Simulation summary

Calculations on a neutral In-on-Al antisite in Al<sub>2</sub>In<sub>2</sub>NP<sub>3</sub> [Pmm2, #25] (pure-element reservoirs, 32-atom supercell) with MACE-MPA-0 (machine-learned potential) yield a formation energy E<sub>f</sub> of 1.31 eV.
With r²SCAN, we obtain for the (100) surface of IrFeLaSi<sub>2</sub> [I-4m2, #119] (slab thickness = 6.1 Å) a surface energy σ of 1.65 J m-2.
Calculations on a neutral Ag-site vacancy in AgPdPt<sub>2</sub>Sc<sub>4</sub> [R-3m, #166] (pure-element reservoirs, 32-atom supercell) with HSE06 (remark: doubtful: it includes the strain energy of another functional's geometry) yield a formation energy E<sub>f</sub> of 0.42 eV.
With HISS+SOC, we obtain for the (010) surface of ZrO<sub>2</sub> [C2/m, #12] (slab thickness = 10.4 Å) a calculated E<sub>gap</sub> of 5.65 eV. Experimentally, bulk ZrO2 (phase not stated) has a band gap of 5.8 eV.
Calculations on MnCrVGe [F-43m, #216] with PBEsol+DMFT yield a largest persistent d-electron local moment in the paramagnet of 0.806 μ_B, a largest instantaneous d-shell magnetic moment of 2.135 μ_B and a ratio of the quasiparticle effective mass to the band mass of 1.813.
Calculations on HfZr3C2N2 [C2/m] with HSE06 yield an average DOS within approximately ±0.4 eV of the Fermi level of 0.231 states/eV per atom.
With PBEsol, we obtain for CrMnTiO<sub>6</sub> [P312, #149] (remark: not the ground state) a net magnetization of 0.56 μ_B/atom.
Calculations on Sb substituting for Ir in Ir<sub>3</sub>Ba<sub>2</sub>O<sub>9</sub> [I23, #197] (1-in-6 replacement) with HSE03 yield an average DOS within approximately ±0.4 eV of the Fermi level of 0.243 states/eV per atom.
Calculations on LiAgHgBr4 [I-4] with HSE06 yield a Hill shear modulus of 4.68 GPa, a modulus of elasticity (Hill average) of 12.27 GPa, a second-order elastic constant C<sub>11</sub> of 14.76 GPa, a second-order elastic constant C<sub>12</sub> of 9.84 GPa, a second-order elastic constant C<sub>13</sub> of 8.82 GPa and a second-order elastic constant C<sub>33</sub> of 13.10 GPa.
With HSE06, we obtain for PbIn<sub>2</sub>HgCl<sub>4</sub> [C2/m, #12] a min. internuclear distance of 2.904 Å.
With HSE06+D3(BJ), we obtain for SnTi<sub>2</sub>HfS<sub>8</sub> [P3m1, #156] a calculated largest energy gap near the Fermi level of 1.117 eV and a calculated gap between the highest occupied and lowest unoccupied levels of 1.117 eV.
With HSE06, we obtain for the (001) surface of ZnSrCl<sub>4</sub> [I4<sub>1</sub>/a, #88] (slab thickness = 7.1 Å) a nearest-neighbor distance averaged over all atoms of 2.399 Å, a vertical distance between the film's topmost and bottommost nuclei of 6.070 Å and a min. internuclear distance of 2.273 Å.
With PBEsol, we obtain for the (100) surface of Mo<sub>6</sub>Ti [Fmmm, #69] (slab thickness = 7.8 Å) an electron work function of 4.01 eV.
With HISS, we obtain for the (100) surface of In4GaAs5 [I-4] (9.5 Å film) (remark: doubtful: it includes the strain energy of another functional's geometry) a surface energy σ of 0.97 J m-2.
With PBEsol+DMFT, we obtain for Pb substituting for Cr in GaCrSe<sub>3</sub> [Cc, #9] (1-in-6 replacement) a largest persistent d-electron local moment in the paramagnet of 3.280 μ_B and a largest instantaneous d-shell magnetic moment of 3.477 μ_B.
With rev-vdW-DF2, we obtain for V<sub>3</sub>C<sub>2</sub> [R-3c, #167] an average DOS within approximately ±0.2 eV of the Fermi level of 0.681 states/eV per atom.
Calculations on FeRuLa<sub>2</sub>Si<sub>4</sub> [Amm2, #38] with PBEsol yield a cell parameter a of 4.078 Å, a cell length b of 4.196 Å, a cell length c of 16.94 Å, a crystal density of 6.268 g/cm3, a nearest-neighbor distance averaged over all atoms of 2.538 Å and a min. internuclear distance of 2.298 Å.
With r²SCAN, we obtain for Ca substituting for Mg (next to 2 S and 4 Se) in Mg<sub>5</sub>S<sub>4</sub>Se [I4/mmm, #139] (1-in-25 replacement) a cell parameter a of 3.740 Å, a cell length c of 26.36 Å, a ⟨d<sub>NN</sub>⟩ (dopant site, 6-fold coordination) of 2.760 Å and an atomic volume change ΔΩ/Ω<sub>0</sub> of 1.334 %.
With HSE12, we obtain for the (11-20) surface of HgCaO<sub>2</sub> [R-3m, #166] (slab thickness = 7.1 Å) an electron affinity of 1.76 eV.
Calculations on a nanosheet of TeAsCl with WC (remark: doubtful) yield an electron affinity of 4.97 eV.
With HISS, we obtain for the (001) surface of CoY<sub>6</sub>Br<sub>10</sub> [P-1, #2] (slab thickness = 8.4 Å) a calculated E<sub>gap</sub> of 1.03 eV.
With TASK, we obtain for Pt substituting for Co (site 2 of 3) in AlCu<sub>4</sub>Co<sub>3</sub> [P3m1, #156] (16.7% Pt doping) an average DOS within approximately ±0.4 eV of the Fermi level of 0.546 states/eV per atom, a spin polarization near the Fermi level of -52.14 %, a total spin magnetic moment of the cell of 9.613 μ_B and a maximum local spin moment of 2.048 μ_B.
With TASK, we obtain for S substituting for Se (site 2 of 5) in a sheet of Mo<sub>3</sub>W<sub>2</sub>Se<sub>10</sub> (1-in-20 replacement) (remark: doubtful) an ionization potential (IP) of 5.36 eV.
Calculations on a nanosheet of CdI<sub>2</sub> [P-3m1, #164] (N = 2 layers) with LDA yield an ionization potential (IP) of 6.38 eV.
Calculations on C substituting for O in delafossite CoPdO<sub>2</sub> [R-3m, #166] (1-in-14 replacement) with r²SCAN yield an average DOS within approximately ±0.4 eV of the Fermi level of 0.258 states/eV per atom, a spin polarization near the Fermi level of -21.69 %, a total spin magnetic moment of the cell of 1.571 μ_B and a maximum local spin moment of 0.398 μ_B.
Calculations on a (010) film of Y2CuTe (about 11 Å thick (on the ordered crystal's own axes), with S for the outermost Te) with r²SCAN yield a calculated E<sub>gap</sub> of 0.00 eV.
Calculations on the (100) surface of In<sub>2</sub>CuPSe<sub>2</sub> [I-4m2, #119] (slab thickness = 6.2 Å) with r2SCAN+SOC yield a surface energy σ of 0.62 J m-2.
Calculations on the (010) surface of ScZrZn2 [Cmcm] (14.0 Å film) with HSE06 yield a calculated E<sub>gap</sub> of 0.00 eV.
Calculations on a neutral Cr-site vacancy in Cr<sub>2</sub>MnSe<sub>4</sub> [P-1, #2] (calculated in a cell of 28 atoms) with HSE06 yield a calculated largest energy gap near the Fermi level of 0.554 eV, a calculated gap between the highest occupied and lowest unoccupied levels of 0.000 eV, a total spin magnetic moment of the cell of 2 μ_B and a maximum local spin moment of 4.256 μ_B.
Calculations on the (100) surface of AgCaSr [I4mm, #107] (slab thickness = 5.7 Å) with EV93 yield an electron work function of 2.77 eV.
Calculations on SnY<sub>2</sub>N [P6<sub>3</sub>/mmc, #194] with PET-OMat-S (machine-learned potential) yield a Hill shear modulus of 58.47 GPa, a modulus of elasticity (Hill average) of 144.3 GPa, a second-order elastic constant C<sub>11</sub> of 170.0 GPa, a second-order elastic constant C<sub>12</sub> of 45.17 GPa, a second-order elastic constant C<sub>13</sub> of 53.03 GPa and a second-order elastic constant C<sub>33</sub> of 170.2 GPa.
Calculations on the (010) surface of BiSnCuTe<sub>3</sub> [P2<sub>1</sub>/m, #11] (slab thickness = 4.2 Å) with r²SCAN yield an ionization potential (IP) of 4.96 eV.